Computed values

Within r2SCAN+rVV10, Ge(100) 2×1 with both atoms of every dimer bearing one Cl, and F in place of 6.3 Cl per nm² (1.28 nm² cell) (remark: from a provisional projection) is found to have a mean ICOHP per F–Ge bond, added F with 1 Ge neighbours of -7.13 eV and an average covalent bond order ICOBI between F and Ge for newly added F bonded to 1 Ge of 0.70.